| formula | symmetry | case | method | remark | result |
|---|---|---|---|---|---|
| ordered Ga0.5Al0.5N | R-3m | +2% biaxial strain in the (0001) plane, other dimensions held | DFT-PBEsol | without LO-TO splitting | highest optical phonon frequency at Γ 649 cm-1 |
| Cu3Au-type Pt3Sn | - | at 7.5 GPa | DFT-PBE | - | minimum optical phonon frequency ω_min at the Γ point (imaginary modes negative) 94.12 cm-1 |
| KLaHf2O6 | Fm-3m | - | DFT-PBE | - | polycrystalline Poisson's ratio ν (Hill average) 0.261; longitudinal sound speed in the polycrystalline material 6.318 km/s; polycrystalline transverse sound velocity 3.591 km/s; elastic-constant Debye temperature TD 492.3 K |
| ordered PbS0.25Se0.75 | P-6m2 | - | DFT-PBEsol | doubtful | orientationally averaged electronic relative permittivity εr,∞ 11.55; isotropically averaged refractive index n(λ → ∞) 3.398 |
| TaVC2 | P4/mmm | - | DFT-PBE | - | theoretical density 10.35 g/cm3; average nearest-neighbor distance ⟨dNN⟩ 2.166 Å; a 3.078 Å; length of lattice vector c 4.332 Å; mean bond length between the V site and its 6 nearest neighbours 2.173 Å |
| ordered Nb0.8Ta0.2N | P-6m2 | -2% uniaxial strain along [0001] | DFT-PBEsol | - | volume 11 A^3/atom |
| ordered Hf0.5Zr0.5SiO4 | I-4m2 | - | LAK | - | calculated smallest valence-to-conduction band gap at the same k-point 5.626 eV |
| Cu | Fm-3m | - | revPBE | - | density of electronic states g(E) within roughly 0.2 eV on either side of the Fermi level 0.308 states/eV per atom; Fermi velocity averaged over the Fermi surface 10.76 10⁵ m/s |